Simulation summary

## TaVMo2O11 (R3m)
DFT (LDA) results
mean atomic volume: 14.1 Å³/atom

## In₂Ga₄PSb₄As (Pm)
SevenNet-l3i5 (machine-learned potential) results
mean atomic volume: 29.0 Å³/atom